Calculations on TlGaCl6 [C2] with LDA (VWN) (remark: doubtful) yield a hole mass (harmonic mean over directions) of 1.979 m_e.
Calculations on RuRhCo6 [Pmm2] with DFT (r2SCAN) yield a density of states within about 0.2 eV of the Fermi level of 0.949 states/eV per atom, a spin polarisation near the Fermi level of -33.00 % and a largest spin moment on one atom of 1.894 μB.
Calculations on Zr3GeP [Cmcm] with DFT (PBEsol) (remark: without LO-TO splitting) yield a highest zone-center phonon of 483 cm-1.
With WC, we obtain for Fe7Pd [I4/mmm] a density of states within about 0.2 eV of the Fermi level of 0.654 states/eV per atom, a spin polarisation near the Fermi level of -53.99 % and a largest spin moment on one atom of 2.732 μB.
Calculations on PbCO3 [Pmmn] (P = 2 GPa) with HSE06+BSE yield a binding energy of the lowest direct exciton of 0.713 eV and a refractive index at 589 nm with excitons of 2.276. Experiment gives PbCO3 (cerussite, Pnma) at ambient pressure a refractive index of 2.08 (at 589 nm, single listed value).
With HSE06+D3, we obtain for C14H24Ge2 [C2/m] a calculated smallest direct gap of 5.821 eV and a hole mass (harmonic mean over directions) of 2.792 m_e.
Calculations on Au3Ga [Immm] with DFT (PBEsol) yield a density of states within about 0.2 eV of the Fermi level of 0.232 states/eV per atom and a mean Fermi velocity of 8.624 10⁵ m/s.
Calculations on NbMoCr2N2 [P4mm] with SevenNet-l3i5 (machine-learned potential) yield a lowest optical phonon at the zone centre (negative if imaginary) of 49.47 cm⁻¹.